Simulation summary

| Crystal | Symmetry | System | Method | Result |
|---|---|---|---|---|
| Ga2AlN3 | P3m1 | - | DFT-PBEsol | unit cell dimension a 3.152 Å; lattice constant c 7.719 Å; mass density 5.212 g/cc; mean nearest-neighbor separation 1.918 Å; minimum distance from N to its nearest neighbors 1.889 Å; maximum distance from N to its first-shell neighbors 1.958 Å |
| rhombohedral Bi2 S3 Sb2 Se3 | R3m | at 4 GPa | PBE+D3(BJ) | unit cell dimension a 3.942 Å; lattice constant c 53.32 Å; mass density 6.905 g/cc; mean nearest-neighbor separation 2.752 Å; minimum distance from Sb to its nearest neighbors 2.655 Å; maximum distance from Sb to its first-shell neighbors 2.921 Å |
| cubic Bi1 Hf1 K1 O6 Sr1 | F-43m | - | DFT-PBEsol | unit cell dimension a 8.265 Å; mass density 7.179 g/cc; mean nearest-neighbor separation 2.232 Å; minimum distance from Bi to its nearest neighbors 2.076 Å; maximum distance from Bi to its first-shell neighbors 2.076 Å |
| K4Mn2Pt7 | C2/m | - | DFT-PBE | unit cell dimension a 9.730 Å; lattice parameter b 5.680 Å; lattice constant c 10.81 Å; conventional-cell β 107.4 ° |